## OH-terminated a-SiO2, 4.1 OH/nm², etch step (*O)2Si(OH)2 + HF(g) → (*O)SiF(OH)2 + *OH (HF breaking the Si-O back bond), at a site where one Si atom starts bonded to O at 1.60, O at 1.63, O at 1.64, O at 1.64 Å, 1.45 nm² cell
RPBE//r2SCAN+rVV10 results
remark: not checked against measurements; one patch of a glass that a learned potential made; one site of one small amorphous model; the surface is metastable, as it has a lower form
energy of adsorption before the reaction step (negative if bound): -0.47 eV
reaction energy with the separated reactants as the zero of energy: -0.18 eV
ΔE_rxn (separated reactants → product, most favourable site found): -0.79 eV